Simulation summary

- CoHf3Si3 [C2/m]: r2SCAN meta-GGA elastic constant (C11) 324 GPa, elastic constant (C12) 123 GPa, elastic constant (C13) 81.2 GPa, elastic constant (C22) 257 GPa, elastic constant (C23) 111 GPa, elastic constant (C33) 310 GPa
- Rh4ScCa2As3 [P-4m2]: r2SCAN meta-GGA elastic constant (C11) 174 GPa, elastic constant (C12) 92.7 GPa, elastic constant (C13) 102 GPa, elastic constant (C33) 199 GPa, elastic constant (C44) 39.3 GPa, elastic constant (C66) 75.4 GPa
- Cr2MgF12 [P-1]: r2SCAN+U+rVV10 elastic constant (C11) 52.5 GPa, elastic constant (C12) 4.4 GPa, elastic constant (C13) 8.0 GPa, elastic constant (C22) 45.4 GPa, elastic constant (C23) 12.5 GPa, elastic constant (C33) 56.3 GPa
- IrLaO5 [P-1]: r2SCAN meta-GGA elastic constant (C45) 1.1 GPa, elastic constant (C46) -14.9 GPa, elastic constant (C56) -25.2 GPa
- SnCuNi4 [C2/m]: r2SCAN meta-GGA elastic constant (C44) 98.9 GPa, elastic constant (C55) 56.8 GPa, elastic constant (C66) 92.0 GPa, elastic constant (C15) 28.2 GPa, elastic constant (C25) 2.5 GPa, elastic constant (C35) -23.3 GPa
- Al3Zn2Ba4 [C2/m]: r2SCAN meta-GGA elastic constant (C44) 13.7 GPa, elastic constant (C55) 17.5 GPa, elastic constant (C66) 19.4 GPa, elastic constant (C15) -2.6 GPa, elastic constant (C25) -3.4 GPa, elastic constant (C35) 5.1 GPa
- C8H10O8P2U [P21/c]: r2SCAN+rVV10 elastic constant (C44) 10.3 GPa, elastic constant (C55) 27.1 GPa, elastic constant (C66) 26.2 GPa, elastic constant (C15) 14.8 GPa, elastic constant (C25) 5.2 GPa, elastic constant (C35) 16.0 GPa
- Ni6MoSc [Pmm2]: r2SCAN meta-GGA elastic constant (C11) 363 GPa, elastic constant (C12) 127 GPa, elastic constant (C13) 151 GPa, elastic constant (C22) 317 GPa, elastic constant (C23) 137 GPa, elastic constant (C33) 304 GPa
- Sr2Ni5Ge4 [C2/m]: r2SCAN meta-GGA elastic constant (C44) 56.1 GPa, elastic constant (C55) 27.5 GPa, elastic constant (C66) 26.2 GPa, elastic constant (C15) 5.2 GPa, elastic constant (C25) -3.5 GPa, elastic constant (C35) 20.7 GPa
- ScCu2Ge2 [I4/mmm]: r2SCAN meta-GGA elastic constant (C11) 175 GPa, elastic constant (C12) 73.6 GPa, elastic constant (C13) 83.0 GPa, elastic constant (C33) 211 GPa, elastic constant (C44) 63.6 GPa, elastic constant (C66) 43.5 GPa
- SrCo2As2O8 [P-1]: r2SCAN+U elastic constant (C24) -1.9 GPa, elastic constant (C25) -7.1 GPa, elastic constant (C26) 7.3 GPa, elastic constant (C34) -3.3 GPa, elastic constant (C35) -9.3 GPa, elastic constant (C36) 0.4 GPa
- Fe2CuBa2F14 [C2/c]: r2SCAN+U (remark: elastically unstable) elastic constant (C46) 1.4 GPa